DFT results

formula & space group & functional & mean atomic volume [Å^3/atom] \\
\hline
CsPt₂P₂ & C2/m, #12 & r2SCAN meta-GGA & 24.7 \\